Simulation summary

an As dangling bond (backed by one Al, one Ga and one In) with S in place of the As near the interface of Al2O3 on As-terminated In0.5Ga0.5As(001), 0.8 Å into the In0.5Ga0.5As from interface 2, the lower As-terminated (001) face of In0.5Ga0.5As against Al2O3; r2SCAN (remark: one site in one model; shallow levels aren't counted); stable charge state q for E$_F$ anywhere in the In$_{0.5}$Ga$_{0.5}$As band gap: 0.00 e